{"formula": "CSi9", "sg": "Cm, no. 8", "case": "ε = -3.6% along [001], all other strain components zero", "xc": "rSCAN", "remark": "doubtful", "density of states within about 0.2 eV of the Fermi level [states/eV per atom]": 0.025}
{"formula": "lanthanum scandium iron oxide (La2ScFeO6)", "sg": "P4/mmm, no. 123", "xc": "DFT (PBE)", "net magnetic moment [μB/atom]": 0.23}
{"formula": "ordered AlTa0.5Nb0.5S4", "sg": "C2, no. 5", "case": "biaxial ε∥ = +3%, (001) plane", "xc": "DFT (PBEsol)", "mean electron effective mass [m_e]": 0.69}
{"formula": "niobium tungsten selenide (NbWSe4)", "sg": "P-3m1, no. 164", "xc": "PBE+D3(BJ)", "volume [Å³/atom]": 20.5}
{"formula": "olivine-type Mg2SnS4", "xc": "DFT-LDA", "hole mass (harmonic mean over directions) [m_e]": 0.910}
{"formula": "Ge3NbSe8", "sg": "Pm-3m, no. 221", "case": "under an applied pressure of 4.5 GPa", "xc": "LAK", "calculated band gap [eV]": 0.00}
{"formula": "Li2AuP", "sg": "P63/mmc", "xc": "PBE+D4", "volume [Å³/atom]": 14.9}
{"formula": "W-Pt compound W3Pt", "sg": "Pm-3m, no. 221", "xc": "EAM (force field)", "shear modulus (Hill average) [GPa]": 42.72, "Young's modulus (Hill average) [GPa]": 118.4, "elastic constant C11 [GPa]": 203.3, "elastic constant C12 [GPa]": 157.6, "elastic constant C44 [GPa]": 64.89, "Poisson's ratio (Hill average)": 0.386}
{"formula": "ordered W0.5Mo0.5S2", "case": "sheet, -1% in-plane biaxial strain", "xc": "HSE06 hybrid DFT", "calculated smallest direct gap [eV]": 2.357}
{"formula": "lead cadmium selenide (PbCd5Se6)", "sg": "P3m1, no. 156", "case": "under biaxial strain of +2.4% in the (0001) plane, other dimensions fixed", "xc": "revPBE", "calculated smallest direct gap [eV]": 0.953}
{"formula": "Mn2NiAu", "sg": "P4/mmm", "xc": "DFT (PBE)", "volume [Å³/atom]": 14.5}
{"formula": "lithium tin fluoride (Li2SnF6)", "sg": "P-31m, no. 162", "case": "-0.5% uniaxial deformation along [11-20]", "xc": "DFT (PBEsol)", "mean electron effective mass [m_e]": 0.79}
{"formula": "Fe2RhCo", "sg": "Cmmm", "case": "+1% biaxial strain in the (100) plane", "xc": "DFT (PBEsol)", "longest distance from Rh to its first shell of neighbours [Å]": 2.898, "strain normal to the (100) plane [%]": -1.204}
{"formula": "HfZr3CN3", "sg": "R3m", "xc": "r2SCAN meta-GGA", "density of states within about 0.2 eV of the Fermi level [states/eV per atom]": 0.299}
{"formula": "Zn2GeSiN4", "sg": "Pc", "case": "+1% biaxial strain in the (100) plane, other dimensions held", "xc": "DFT (PBE)", "calculated band gap [eV]": 2.38}
{"formula": "HfTiB4", "sg": "P6/mmm", "case": "+1.2% uniaxial strain along [0001]", "xc": "r2SCAN meta-GGA", "volume [Å³/atom]": 9.3}
{"formula": "barium zirconium tin oxide (Ba6ZrSnO2)", "sg": "P4/mmm, no. 123", "xc": "WC", "calculated band gap [eV]": 0.00}
{"formula": "barium silver selenide (BaAg2Se2)", "sg": "I4/mmm, no. 139", "xc": "DFT (PBE)", "elastic constant C33 [GPa]": 77.91, "elastic constant C44 [GPa]": 12.49, "Poisson's ratio (Hill average)": 0.334, "longitudinal speed of sound in a polycrystal [km/s]": 3.270, "transverse speed of sound in a polycrystal [km/s]": 1.633, "elastic Debye temperature [K]": 185.6}
{"formula": "Na3OCl", "sg": "Pm-3m", "case": "-1% biaxial strain in the (111) plane", "xc": "PBEsol+D3(BJ)", "hole mass (harmonic mean over directions) [m_e]": 1.609, "energy relative to the unstrained cell [meV/atom]": 0.850, "mean in-plane stress, positive in tension [GPa]": -0.757}
{"formula": "ytterbium silicide (YbSi)", "sg": "Cmcm, no. 63", "case": "biaxial ε∥ = +2%, (100) plane", "xc": "DFT (PBEsol)", "remark": "doubtful", "mean Fermi velocity [10⁵ m/s]": 1.142}
{"formula": "matlockite-type BaFCl", "sg": "P4/nmm", "xc": "HSE06@PBE", "calculated band gap [eV]": 6.87}
{"formula": "indium gallium aluminum nitride (InGa4AlN6)", "sg": "Cm, no. 8", "case": "biaxial ε∥ = -2%, (010) plane", "xc": "GFN1-xTB (tight binding)", "volume [Å³/atom]": 13.2}
{"formula": "Hf3NbFe8", "sg": "P3m1", "case": "+1.6% uniaxial strain along [0001], other dimensions held", "xc": "DFT (PBE)", "mean distance to the nearest neighbour [Å]": 2.586, "shortest distance from Hf to its first shell of neighbours [Å]": 2.858, "longest distance from Hf to its first shell of neighbours [Å]": 3.059}
{"formula": "gallium aluminum arsenide (Ga2AlAs3)", "sg": "Imm2, no. 44", "case": "biaxial ε∥ = +0.8%, (001) plane", "xc": "DFT (PBEsol)", "volume [Å³/atom]": 23.2}
{"formula": "ZrGeO4", "sg": "Cmmm, no. 65", "xc": "DFT (PBE)", "shear modulus (Hill average) [GPa]": 100.8, "Young's modulus (Hill average) [GPa]": 257.8, "Poisson's ratio (Hill average)": 0.279, "longitudinal speed of sound in a polycrystal [km/s]": 7.753, "transverse speed of sound in a polycrystal [km/s]": 4.295}
{"formula": "Ru-Ir compound Ru3Ir", "sg": "Pmm2, no. 25", "case": "biaxial ε∥ = +3%, (001) plane", "xc": "DFT (PBEsol)", "density of states within about 0.2 eV of the Fermi level [states/eV per atom]": 0.924}
{"formula": "wurtzite SiGe", "sg": "P63mc", "xc": "PBE+D2", "remark": "doubtful: it includes the strain energy of another functional's geometry", "formation energy [eV/atom]": 0.03}
{"formula": "niobium molybdenum nitride (NbMo3N4)", "sg": "P-6m2, no. 187", "case": "biaxial ε∥ = +2%, (10-10) plane", "xc": "DFT (PBE)", "density of states within about 0.2 eV of the Fermi level [states/eV per atom]": 0.361}
{"formula": "calcium magnesium zinc nitride (CaMgZnN2)", "sg": "P2/c, no. 13", "xc": "DFT (PBE)", "transverse speed of sound in a polycrystal [km/s]": 4.303, "elastic Debye temperature [K]": 602.7}
{"formula": "zinc-blende SnSb", "xc": "SevenNet-0 (machine-learned potential)", "formation energy [eV/atom]": 0.01}
{"formula": "TiSn2SSe5", "sg": "P3m1, no. 156", "xc": "r2SCAN+D3(BJ)", "lattice constant a [Å]": 3.716, "lattice constant c [Å]": 18.32, "density [g/cm³]": 5.399, "mean distance to the nearest neighbour [Å]": 2.630, "shortest distance from Se to its first shell of neighbours [Å]": 2.588, "longest distance from Se to its first shell of neighbours [Å]": 2.683}
{"formula": "ordered W0.5Mo0.5S1.5Se0.5", "sg": "P3m1, no. 156", "xc": "PBE+D3(BJ)", "lattice constant a [Å]": 3.179, "lattice constant c [Å]": 24.53, "density [g/cm³]": 7.036, "mean distance to the nearest neighbour [Å]": 2.435, "shortest distance from W to its first shell of neighbours [Å]": 2.413, "longest distance from W to its first shell of neighbours [Å]": 2.414}